First-principles data

1. half-Heusler MnNiSb(110) slab, 4.2-Å-thick slab: GGA-PBE surface energy 1.18 J/m²
2. Na₂TiWO₆ (sodium titanium tungsten oxide) in R3: GGA-PBE lattice constant a 5.457 Å, lattice constant c 13.56 Å, density 5.322 g/cm³, mean distance to the nearest neighbour 1.973 Å, mean distance from Na to its 6 nearest neighbours 2.510 Å
3. zincblende HgSe: r²SCAN+rVV10 (remark: doubtful: it includes the strain energy of another functional's geometry) formation energy -0.21 eV per atom [measured: formation enthalpy -59 kJ/mol, or -0.306 eV/atom (cubic)]
4. ordered Ta₀.₇₅Nb₀.₂₅P in C2: PET-OMAD-S (machine-learned potential) bulk modulus 196 GPa
5. ordered Sn₀.₇₅Ge₀.₂₅O₂ in Immm, neutral V_Sn defect (site 2 of 2), supercell size: 24 atoms, reference: pure elements: PBE+D3 formation energy 10.95 eV
6. rock-salt TlBr in Fm-3m: PW91 (remark: doubtful: it includes the strain energy of another functional's geometry) formation energy -0.94 eV per atom [measured: TlBr (Pm-3m): formation enthalpy -41.27 kcal/mol (298 K)]
7. Si₂CN₄(100) slab in Aea2, 13.8-Å-thick slab: GGA-PBEsol surface energy 1.30 J/m²
8. ordered Hf₀.₇₅Ti₀.₂₅S₂ in P2/m, neutral V_S defect (site 1 of 4), supercell of 24 atoms: r²SCAN+D3(BJ) mean outward shift of the defect site's first shell of neighbours 0.087 Å, largest shift of a host atom 0.108 Å
9. In2MnFeO6 in P-6m2, neutral O interstitial, 30-atom cell: HSEsol (remark: not the ground state) net spin moment of the cell 25 μB, largest spin moment on one atom 3.594 μB
10. WNbS₂Se₂ in P6̄m2, vanadium at the niobium position, sublattice concentration 1/4: LDA (remark: doubtful: it includes the strain energy of another functional's geometry) substitution energy 0.32 eV
11. Ag2O in Cmme, N substituting for O, under +1.6% of biaxial strain in the (110) plane, 25% N: GGA-PBE calculated gap between filled and empty levels 0.000 eV
12. Mg in Fm3̄m, Ga_Mg defect, sublattice concentration 1/27: PET-OMAD-S (machine-learned potential) substitution energy -0.22 eV